First-principles data

PET-OMAD-S (machine-learned potential) gives SrCa2Mg6N6 (P-31m) an enthalpy of formation of -0.87 eV/atom. PBEsol predicts that ZrTiC (Pmmn, orthorhombic) has an enthalpy of formation of -0.66 eV/atom. MS1 predicts that CsLi<sub>2</sub>BiBr<sub>6</sub> (R-3, rhombohedral) (remark: doubtful: it includes the strain energy of another functional's geometry) has an enthalpy of formation of -1.41 eV/atom. optB86b-vdW gives Sc2InAlN4 (R-3m) an enthalpy of formation of -1.31 eV/atom. HSE06 predicts that Sc<sub>5</sub>InN<sub>6</sub> (Pmmm, orthorhombic) has an enthalpy of formation of -1.68 eV/atom. r²SCAN-L predicts that NiPtSn<sub>2</sub> (P-3m1, trigonal) has an enthalpy of formation of -0.41 eV/atom. SevenNet-0 (machine-learned potential) gives Mg3Zn3GeO8 (C2/m) an enthalpy of formation of -1.98 eV/atom. r²SCAN gives Ti<sub>6</sub>C (Cmmm, orthorhombic) an enthalpy of formation of -0.26 eV/atom. PET-OMAD-S (machine-learned potential) gives ZrV<sub>2</sub>CuN (P4/mmm, tetragonal) an enthalpy of formation of -0.62 eV/atom. optB88-vdW predicts that CdZn2S2Se (Imm2) has an enthalpy of formation of -0.83 eV/atom. HSE06 gives SrMgGa2Al (I-4m2) (remark: doubtful: it includes the strain energy of another functional's geometry) an enthalpy of formation of -0.40 eV/atom. HSE06 gives NaYOsH<sub>6</sub> (F-43m, cubic) an enthalpy of formation of -0.60 eV/atom. vdW-DF2 gives ZrTe<sub>2</sub>S<sub>6</sub> (C2/m, monoclinic) an enthalpy of formation of -0.57 eV/atom. HSE06 predicts that TaRh (Pmma, orthorhombic) has an enthalpy of formation of -0.59 eV/atom. LDA gives Ba2CdTeO6 (Fm-3m) (remark: doubtful: it includes the strain energy of another functional's geometry) an enthalpy of formation of -2.29 eV/atom. HSE06 gives Ag<sub>4</sub>Zn<sub>2</sub>SnGeS<sub>8</sub> (P1, triclinic) an enthalpy of formation of -0.50 eV/atom. HSE06 gives La<sub>4</sub>O<sub>4</sub>TeS (Cmmm, orthorhombic) an enthalpy of formation of -3.20 eV/atom. SCAN gives PtAg5 (P-62m) (remark: doubtful: it includes the strain energy of another functional's geometry) an enthalpy of formation of 0.00 eV/atom. PBEsol gives CaCu<sub>2</sub>GeSi (I4mm, tetragonal) an enthalpy of formation of -0.44 eV/atom. PBEsol gives Hf<sub>3</sub>ZrS<sub>8</sub> (P2/m, monoclinic) an enthalpy of formation of -1.48 eV/atom. vdW-DF3-opt2 predicts that SiBiSe<sub>3</sub> (P-31m, trigonal) (remark: doubtful: it includes the strain energy of another functional's geometry) has an enthalpy of formation of -0.39 eV/atom. OFR2 predicts that LiMg (P-6m2) has an enthalpy of formation of -0.03 eV/atom. Experiment gives CdAg (Pm-3m) a formation enthalpy of -10.9 kJ/mol (298 K). MACE-MPA-0 (machine-learned potential) gives CdAg (I4<sub>1</sub>/amd, tetragonal) an enthalpy of formation of -0.07 eV/atom. r²SCAN gives Mg6CdZnTe8 (P4/mmm) an enthalpy of formation of -0.81 eV/atom.